DFT results

ordered In0.5Ga0.5P(11-20) (P3m1), 6.0 Å thin film by r²SCAN -> mean distance to the nearest neighbour 2.381 Å, distance between the film's outermost nuclei 4.537 Å, shortest distance between two atoms 2.298 Å
Ga2S3 (Imm2), (100) surface, 5.4 Å film by LDA -> mean distance to the nearest neighbour 2.200 Å, distance between the film's outermost nuclei 5.820 Å, shortest distance between two atoms 2.173 Å
GaSb (gallium antimonide) (I-4m2), (100) slab, 8.2 Å thin film by r²SCAN -> mean distance to the nearest neighbour 2.798 Å, distance between the film's outermost nuclei 5.649 Å, shortest distance between two atoms 2.758 Å
Ti2SiGe (C2/m), (010) surface, 3.7 Å film by PBE -> mean distance to the nearest neighbour 2.626 Å, distance between the film's outermost nuclei 2.378 Å, shortest distance between two atoms 2.543 Å
MgCdSTe (R3m), (11-20) surface, 4.3 Å film by PBEsol -> mean distance to the nearest neighbour 2.484 Å, distance between the film's outermost nuclei 3.028 Å, shortest distance between two atoms 2.386 Å
ordered Zr0.5Ti0.5Se2 (P2/m), 2D form, 2 monolayers by PBE+D3(BJ) -> mean distance to the nearest neighbour 2.587 Å, height between the outermost atoms 9.216 Å, mean spacing of the layers 5.992 Å
lanthanum copper silicide LaCu2Si2 (I4/mmm), (100) slab, 4.2 Å thin film by PBE -> mean distance to the nearest neighbour 2.498 Å, distance between the film's outermost nuclei 2.076 Å, shortest distance between two atoms 2.367 Å
TiWCP(11-20) (R3m), 4.7 Å thin film by PBEsol -> mean distance to the nearest neighbour 2.179 Å, distance between the film's outermost nuclei 3.670 Å, shortest distance between two atoms 2.048 Å
ordered Cd0.5Hg0.5S0.5Se0.5(11-20) (R3m), 8.6 Å thin film by PBE -> mean distance to the nearest neighbour 2.546 Å, distance between the film's outermost nuclei 7.030 Å, shortest distance between two atoms 2.503 Å
ordered ZnSe0.8Te0.2(100) (I-4m2), 4.1 Å thin film by PBEsol -> mean distance to the nearest neighbour 2.384 Å, distance between the film's outermost nuclei 2.943 Å, shortest distance between two atoms 2.357 Å
ordered NbAs0.5P0.5(010) (Imm2), 5.1 Å thin film by PBE -> mean distance to the nearest neighbour 2.518 Å, distance between the film's outermost nuclei 3.420 Å, shortest distance between two atoms 2.460 Å
3R-zirconium dichloride, 2D form, 3 monolayers by PBE+D3(BJ) -> mean distance to the nearest neighbour 2.590 Å, height between the outermost atoms 16.33 Å, mean spacing of the layers 6.449 Å
Ni2GeSi, (010) film, about 12 Å thick (on the ordered crystal's own axes), with Ti for the outermost Ge by PBE -> mean distance to the nearest neighbour 2.339 Å, height between the outermost atoms 10.14 Å, distance from a replaced site to the nearest atom of the rest of the film 2.435 Å
ordered Mg0.5Zn0.5O(11-20) (P3m1), 9.9 Å thin film by PBE -> mean distance to the nearest neighbour 1.950 Å, distance between the film's outermost nuclei 8.319 Å, shortest distance between two atoms 1.888 Å
NiFe intermetallic (P-6m2), (11-20) slab, 8.6 Å thin film by PBEsol -> mean distance to the nearest neighbour 2.428 Å, distance between the film's outermost nuclei 7.420 Å, shortest distance between two atoms 2.407 Å
tantalum niobium carbide TaNbC (P3m1), (11-20) slab, 7.8 Å thin film by PBEsol -> mean distance to the nearest neighbour 2.112 Å, distance between the film's outermost nuclei 6.066 Å, shortest distance between two atoms 2.082 Å
TaCo2Ag intermetallic (Fm-3m), (110) slab, 6.4 Å thin film by PBE -> mean distance to the nearest neighbour 2.535 Å, distance between the film's outermost nuclei 4.986 Å, shortest distance between two atoms 2.500 Å
iron nickel oxide Fe2NiO3 (I4/mmm), (001) slab, 13.0 Å thin film by PBE -> mean distance to the nearest neighbour 2.083 Å, distance between the film's outermost nuclei 11.18 Å, shortest distance between two atoms 2.014 Å
ordered Hf0.5Ti0.5N(110) (P4/mmm), 4.3 Å thin film by LDA -> mean distance to the nearest neighbour 2.084 Å, distance between the film's outermost nuclei 2.269 Å, shortest distance between two atoms 2.066 Å
Hg2As3I(001) (C2/c), 12.5 Å thin film by PBE -> mean distance to the nearest neighbour 2.601 Å, distance between the film's outermost nuclei 11.77 Å, shortest distance between two atoms 2.441 Å
Cd3SeTe2 (I-4m2), (100) surface, 9.0 Å film by PBEsol -> mean distance to the nearest neighbour 2.680 Å, distance between the film's outermost nuclei 7.289 Å, shortest distance between two atoms 2.580 Å
TaWMo intermetallic (I4mm), (110) slab, 6.7 Å thin film by PBEsol -> mean distance to the nearest neighbour 2.680 Å, distance between the film's outermost nuclei 4.522 Å, shortest distance between two atoms 2.629 Å
Li3PSe4 (lithium tetraselenophosphate) (I-42m), (100) slab, 11.9 Å thin film by PBE -> mean distance to the nearest neighbour 2.332 Å, distance between the film's outermost nuclei 11.33 Å, shortest distance between two atoms 2.205 Å
CoTe2 (cobalt ditelluride) (P-3m1), 2D form, 1 layer thick by rev-vdW-DF2 -> mean distance to the nearest neighbour 2.543 Å, height between the outermost atoms 2.938 Å, lattice constant a 3.596 Å